AlN(0001) with 75% of a monolayer of F, counted per top Al atom, recoil ejection of N from the surface, kick along the outward normal to the N atom, which has 4 N-Al bonds to the surface and lies 2.23 Å below the highest atom, 1.00 nm² cell at 0 K by r2SCAN molecular dynamics (remark: not checked against measurements) → outward kinetic energy left to the N once it has escaped (estimated after a recoil of 14.67 eV) 0.08 eV, outward kinetic energy left to the N once it has escaped (estimated after a recoil of 15.84 eV) 2.03 eV
rutile SnO2, Zn substitutional on Sn, charge +1, spin 3/2, about Cs symmetry, nucleus: Sn with 6 O at 2.03 to 2.07 Å, 4.71 Å from the atom with the most spin, mean of 2 alike by HSE06 hybrid DFT (remark: a lower, rearranged state exists) → net spin on the atom (in its Voronoi cell) -0.001 electrons
perovskite SrHfO3 supercell of 8 formula units with 2 Hf replaced by In and 1 O removed, lowest arrangement found, stress-free, space group Pm, pseudocubic axes a ≤ b ≤ c by DFT-LDA (remark: the same calculation in PBEsol on the r2SCAN+rVV10 structure missed its lab check) → optical permittivity along a 4.30, optical permittivity along b 4.51, optical permittivity along c 4.50
the reactant complex of the gas-phase ligand exchange InHF2 + AlH3 → InH2F + AlH2F, singlet by ωB97X-D3(BJ) → entropy at 298 K and 1 bar relative to the separated reactants -145.4 J/(mol K), In-Al distance (additional bond between the two reactants) 2.69 Å, In-Al Mayer bond order (additional bond between the two reactants) 0.34, H-Al distance (additional bond between the two reactants) 1.77 Å, H-Al Mayer bond order (additional bond between the two reactants) 0.51, total Hirshfeld charge on the first reactant's atoms -0.04 e